First-principles data

NiGe4 (P4/nbm), (101) surface, 3.8 Å film
functional: r2SCAN meta-GGA
remark: doubtful
mean density of states in a window of roughly ±0.2 eV centred on E$_{F}$: 0.557 states/eV per atom

VSn2 (P6422), (0001) surface, 12.1 Å film
functional: DFT (PBEsol)
remark: doubtful
work function: 4.21 eV

hexagonal Co3 Fe1 Sc2(10-10) slab (P6$_{3}$/mmc, no. 194), 4.2 Å thick film
functional: DFT (PBEsol)
mean density of states in a window of roughly ±0.2 eV centred on E$_{F}$: 1.333 states/eV per atom
spin polarization around the Fermi energy: -52.85 %
largest single-site spin moment (m$_{max}$): 2.195 μB

trigonal In2 O1 Ti6(10-10) slab (P-3m1, no. 164), 10.2 Å thick film
functional: r2SCAN meta-GGA
work function: 4.20 eV

tetragonal Ba1 Ge1 P2(110) slab (I-42d, no. 122), 5.1 Å thick film
functional: r2SCAN+SOC
VBM depth below vacuum: 4.27 eV

triclinic Al3 La4 O12 Y1 (P-1, no. 2)
functional: DFT (PBEsol)
remark: doubtful
m$_{h}$* (harmonic average over directions): 1.079 m_0

B2 Hf1, (10-11) surface slab, thickness t ≈ 15 Å
functional: DFT (PBEsol)
work function: 4.36 eV

tetragonal Ga1 In1 Ti2(110) slab (P4/mmm, no. 123), 4.1 Å thick film
functional: r2SCAN-L
remark: doubtful: it includes the strain energy of another functional's geometry
γ$_{surf}$: 1.41 J m-2